[SOGGA] tetragonal Ta5Mn4Ir (P4/mmm, #123), +2.4% uniaxial strain along [110] (remark: doubtful: the average over energy may be far from the value at the Fermi level itself, and can even change the other way): DOS near E_F (about ±0.2 eV) = 0.751 states/eV per atom
[HSE06+D3(BJ)] monoclinic C10H4As2S2 (P21/c, #14) (remark: doubtful: it includes the strain energy of another functional's geometry): E_f = 0.41 eV per atom